Simulation summary

Calculations on Hf substituting for Sn (site 3 of 3) in trigonal Sn3S2Se4 (space group P3m1) (sublattice concentration 1/12) with PBE+D3(BJ) yield a substitution energy of -2.38 eV. With PET-OMat-S (machine-learned potential), we obtain for Ir substituting for Ru (next to 8 Ru and 4 Ta) in TaNbRu6 (space group P4/mmm) (1 in 24) a substitution energy of -0.82 eV. With PBE, we obtain for As substituting for S (3-fold site) in a sheet of Bi4S3Te3 (1 in 6) a substitution energy of 1.39 eV. Calculations on Al substituting for Hg in K2HgO2 (space group I4/mmm) (1 in 5) with PBE+D3(BJ) (remark: doubtful: it includes the strain energy of another functional's geometry) yield a substitution energy of -2.03 eV. Calculations on Mg substituting for In (site 2 of 2) in trigonal In5GaN6 (space group P31m) (sublattice concentration 1/15) with MACE-MPA-0 (machine-learned potential) yield a substitution energy of -1.41 eV. With r2SCAN, we obtain for Zn substituting for Pt (next to 5 Ge, 4 Ni and 1 Si) in Pt2Ni2SiGe3 (space group Pm) (1 in 8) a substitution energy of 1.98 eV. With rev-vdW-DF2, we obtain for Nb substituting for W in hexagonal WSnSe4 (space group P-6m2) (sublattice concentration 1/4) a substitution energy of -1.49 eV. Calculations on Si substituting for Ga (next to 3 As and 1 Sb) in trigonal In2GaSbAs2 (space group P3m1) (sublattice concentration 1/6) with PBE yield a substitution energy of 1.30 eV.